Calculated properties

[r²SCAN with semicore states] non-crystalline In–Ga–Zn oxide with [In]:[Ga]:[Zn] = 2:3:1, O atom (bonded to 2 Ga and 1 Zn at 1.81 to 1.93 Å), quenched sample no. 7, free of defects (remark: such values missed their lab check; a learned potential made the glass): ¹⁷O quadrupolar coupling constant C_Q = 4.60 MHz
[ωB97M-V//ωB97X-D3(BJ)] gas-phase ion-pair formation e⁻ + Co(acac)(C4H6) → Co(acac)⁻ + 1,3-C4H6⁺ + e⁻, acac: acetylacetonato, ligand: butadiene (remark: not checked against measurements; spin-contaminated): thermochemical threshold at 0 K = 10.33 eV
[r²SCAN on HSE06 geometries] MgO, O monovacancy complexed with Ti substituting for Mg, charge -1, spin 3/2, about C4v symmetry, nucleus: Mg with 5 O at 2.11 to 2.15 Å, 2.81 Å from the atom with the most spin, mean of 4 alike: ²⁵Mg NQCC = -3.82 MHz, net spin within the atom's Voronoi cell = 0.107 electrons
[HSE] monoclinic ZrO₂, Ta substituting for Zr complexed with La substituting for Zr, global-minimum configuration found for each charge state (remark: not checked against measurements): lowest principal value of the force dipole tensor at defect charge q = 0 (positive when it dilates the crystal) = 8.0 eV, middle principal value of the elastic dipole tensor P_ij at q = 0 (positive = expands the crystal) = 13.8 eV, elastic dipole tensor, max. principal value (q = 0, > 0 for expansion) = 17.1 eV
[r²SCAN molecular dynamics] a-HfO₂ carrying 6.7 OH nm⁻², 0.8 nm⁻² of which were then replaced by Cl, recoil ejection of HfCl from the surface, outward normal recoil of the entire HfCl group, E = 14.72 eV (6 Hf-O bonds to the substrate, Hf depth 2.19 Å from the topmost atom), 1.19 nm² lateral cell, 0 K, 1 trajectory, ejected fragment = kicked atoms + ligands carried along − any that split off (remark: may be off, as the trajectory didn't conserve energy well; a learned potential made the glass): surface-normal kinetic energy of the escaping fragment at 148.58 fs = 2.20 eV, surface-normal kinetic energy of the escaping fragment at 185.18 fs = 2.31 eV, surface-normal kinetic energy of the escaping fragment at 217.18 fs = 2.71 eV, surface-normal kinetic energy of the escaping fragment at 251.39 fs = 2.40 eV, surface-normal kinetic energy of the escaping fragment at 287.3 fs = 1.61 eV
[r²SCAN] Ti₂AlN in P6₃/mmc, No. 194, vacancy-mediated Re diffusion, substitutional on the Al site, paired with V_Al (remark: not checked against measurements; activation energies built on it missed their lab check): barrier to migration parallel to the (001) plane = 1.24 eV, highest saddle-point energy for solute jumps, relative to the most stable solute–vacancy pair = 1.24 eV
[r²SCAN + a Boltzmann size-effect model] CaNiIn₄ in Cmcm, No. 63, monocrystalline with (011) top facet, current flow in the plane of that facet and normal to [100], zero surface specularity (remark: not checked against measurements; its bulk resistivity comes from a calculation that missed its lab check): ρ_film (5 nm, 295 K) = 43.6 μΩ-cm, ρ_film (10 nm, 295 K) = 31.5 μΩ-cm, ρ_film (20 nm, 295 K) = 25.3 μΩ-cm
[r²SCAN] rutile SnO2 in P42/mnm, Cu on Sn's site, net spin 3 μB at charge 0 and 2 μB at charge -1 (remark: the spin is unsure; such values missed their lab check): ħω_eff, charge state q = 0, along the 0/-1 configuration coordinate = 27 meV, reorganization energy in charge state -1, from the optimized geometry of charge state 0 = 0.36 eV, Huang–Rhys factor in charge state -1, starting from the geometry of charge state 0 = 5.7, ħω_eff, charge state q = -1, along the 0/-1 configuration coordinate = 37 meV, PL band width W(0 K) for electron capture by the 0 state = 0.38 eV
[r²SCAN with a full core hole] non-crystalline In–Ga–Zn oxide with [In]:[Ga]:[Zn] = 4:2:3, O atom (neighbours Zn at 1.91 Å (which has 4 O), Zn at 1.94 Å (4 O), In at 2.01 Å (5 O); 3.25 Å from the defect) at an O vacancy (charge +2; the missing O was bonded to 1 In, 1 Ga and 1 Zn; nearest metals Zn at 2.2 Å, In at 2.2 Å, Ga at 2.3 Å, Zn at 3.3 Å and In at 3.4 Å), 1 eV smearing, energy calibration from the experimental ZnO peak position (remark: not checked against measurements; a learned potential made the glass): O K-edge XANES peak height (absolute cross section, peak 1 of 3) = 0.80 Mb, σ_abs at O K-edge peak 2 of 3 = 0.94 Mb, oxygen K-edge X-ray absorption cross section at peak 3 of 3 = 0.67 Mb
[r²SCAN] cubic Sc₂O₃, interstitial Pd diffusion, path: the lowest for long-range travel, charge 0 (remark: a rival form or path lies close; not checked against measurements): lowest principal value of the migration dipole tensor, P_saddle − ⟨P_ground⟩ with the ground state averaged over its orientations (positive when it dilates the lattice) = -3.3 eV, intermediate principal component of the activation elastic dipole, saddle point minus orientation-averaged ground state (positive if it expands the crystal) = 3.7 eV, highest principal value of the activation elastic dipole tensor (saddle point minus orientation-averaged ground state, positive for expansion) = 13.4 eV
[r²SCAN+rVV10] clean Pt(111), N atom (in C6H18N3Ti; bonded to 2 C and Ti, and to Pt of the surface; one of 2 alike) of the adsorbed product of the step Ti(NMe2)4 → Ti(NMe2)3* + NMe2*, coverage = 0.94/nm2 (remark: the program warned about the relaxation's electronic state; the product may have lower forms): N-C bond distance = 1.47 angstrom, N-Ti bond distance = 2.04 angstrom, nitrogen–platinum bond distance to the surface = 2.16 angstrom, z coordinate relative to the highest non-hydrogen atom of the slab without adsorbate = 2.4 angstrom
[HSE06 ΔSCF on r²SCAN geometries] bixbyite In₂O₃, Zn substituting for In complexed with Al substituting for In, charge -1, on the In site with 6 O at 2.18 Å and the In site with 6 O at 2.13 to 2.23 Å, atom: O with 1 Al at 1.92 Å, 2 In at 2.12 to 2.19 Å and 1 Zn at 2.35 Å, 1.9 Å from the defect (remark: such values missed their lab check): O 1s BE shift vs. pristine crystal = -0.89 eV
[optB86b-vdW] AA-stacked bilayer 1T-MgI₂, stacking listed bottom to top, anions in uppercase (remark: not checked against measurements): calculated E_gap = 3.61 eV
[harmonic transition-state theory on r²SCAN+rVV10//rev-vdW-DF2] reaction Cu(P(CH3)3)(acac)* → Cu(CH3C(O)CHC(CH2)O)(P(CH3)3)* + H* on Al-terminated θ-CuAl2(001) precovered with 5.5 C2H5 per nm², 1.83 nm² cell, acac: acetylacetonate (remark: the same calculation in rev-vdW-DF2 missed its lab check on clean surfaces' barriers; the surface itself rearranges; the layer rearranges into a higher form than its reference, and a lower one may exist; may be too fast, as any rise to the separated fragments isn't counted): log10 of the probability of reaction per impinging gas molecule at 300 °C, provided the layer does not block it = -10.4
[HSE06//r²SCAN+rVV10] (100) surface of Si₀.₅Ge₀.₅, reconstructed p(2×2) with buckled dimers and initially bare, after adsorbing 13.1 H per square nanometre, removal of one surface atom as GeH2(g), lateral cell area of 1.23 nm² (remark: not checked against measurements; a rebuilt layer, which a real surface needn't reach; an upper bound; one random arrangement of the alloy): lowest-energy removal cost among the sites examined, any ligands taken off the surface = 2.79 eV
[HSE06//r²SCAN+rVV10] 4H-SiC(000-1):H (1 ML H on the top C layer) after substitution of 1.0 H nm⁻² by Cl, reaction H(surface) + HCl(g) → Cl(surface) + H2(g), lateral cell area of 0.98 nm² (remark: r2SCAN+rVV10 missed its lab check on metals; on the hexagonally stacked one of this polytype's two terraces): mean differential reaction energy over the range from zero to this coverage = 0.94 eV
[r²SCAN with semicore states] amorphous InGaO_x (In/Ga = 1/1), In atom (bonded to 6 O at 2.10 to 2.38 Å), quenched sample no. 5, free of defects (remark: such values missed their lab check, which had only other elements; a learned potential made the glass): ¹¹⁵In quadrupolar coupling constant C_Q = 194 MHz
[RPBE on rescaled rev-vdW-DF2 geometries] outward O diffusion at ScSi(010) (Sc-terminated), axes c < a < b, the most weakly bound atom of an adsorbed layer of 5.2 O atoms/nm² (3 per cell), with the others left on the surface, from its most stable site up to 2.15 Å deep to that on the surface (remark: not checked against measurements): overall energy barrier without zero-point correction = 0.63 eV
[HSE06 on r²SCAN geometries] amorphous In-Zn oxide (In:Zn = 2:1), O atom (bonded to 2 In and 2 Zn; 2.97 Å from the defect) at interstitial H (charge -1; as H on metal; nearest metals In at 1.8 Å, In at 1.9 Å, Zn at 2.9 Å, In at 3.0 Å and In at 3.2 Å) (remark: such values missed their lab check; a learned potential made the glass; usually not the lowest form at this charge): ¹⁷O quadrupolar coupling constant C_Q = -2.26 MHz
[PBEsol ΔSCF on r²SCAN+rVV10 geometries] hydroxylated (0001) surface of wurtzite ZnO with 5.6 bridging OH groups per nm², C atom (in C7H19N2Sn; bonded to 3 H and N; one of 4 alike) of the adsorbed product of the step O-H* + Sn(iPr)(NMe2)3 → O-Sn(iPr)(NMe2)2* + HNMe2, coverage = 0.92/nm2 (remark: not checked against measurements; the slab has an unscreened polarization field; the product may have lower forms): core-level C 1s binding-energy shift (relative to C bonded to 3 H and N in gaseous Sn(iPr)(NMe2)3) = -1.97 eV
[LAK on r²SCAN geometries] amorphous In-Ga-Zn oxide (In:Ga:Zn = 3:1:1), O atom (bonded to 2 In, 1 Ga and 1 Zn; 2.71 Å from the defect) at an O vacancy holding one H (charge -1; as H on metal; the missing O was bonded to 2 In and 1 Ga; nearest metals In at 2.0 Å, Ga at 2.2 Å, In at 2.3 Å, In at 3.4 Å and Ga at 3.6 Å) (remark: such values missed their lab check; a learned potential made the glass; metals trap two of the electrons, and in HSE06 such forms are almost never as stable as charge +1): ¹⁷O quadrupolar coupling constant C_Q = 4.19 MHz
[GGA-PBEsol] alpha-cristobalite SiO₂ (101) surface carrying 4.9 × 10¹⁴ single silanols/cm², band of the rock of CH3 bonded to N (mixed with the rock of CH3 bonded to C; the higher in wavenumber of 2 such; one mode per cell) at the reacting site before the step O-Hf(NEtMe)(OH)2* + H2O → O-Hf(OH)3* + HNEtMe (earlier: Hf(NEtMe)4 binds at O-H and loses NEtMe as HNEtMe, then H2O replaces the grafted group's NEtMe with OH, releasing HNEtMe (twice)), lateral cell size 1.6 nm² (remark: not checked against measurements): integrated IR absorption intensity per cell, polarised along the surface normal = 26 km/mol
[optB88-vdW//rev-vdW-DF2] IrF6 adsorbed on Al/Ir-terminated IrAl(110) precovered with 7.8 H per nm², 1.02 nm² cell (remark: the same calculation in rev-vdW-DF2 missed its lab check on clean surfaces; the layer rearranges into a higher form than its reference, and a lower one may exist; an adsorbed state may be short-lived): adsorption energy, with more negative values meaning stronger binding = -4.69 eV
[HSE] interstitial In near the interface of a-SiO₂ on a-InGaZnO₄ (interface model 2), depth of 0.6 Å in amorphous SiO₂ from interface 1, 6 O neighbor(s) in charge state +3, 6 O neighbor(s) in charge state +1 (remark: one site in one model): total spin moment in charge state +2 = 1 μ_B, distance from the In atom to its nearest bonded neighbor, O, in the +2 charge state = 2.113 angstrom, atomic charge of In in the intrinsic atomic orbital basis, charge state +2 = 1.26 e, maximum Hirshfeld spin moment on a single atom (In), charge state +2 = 0.48 μ_B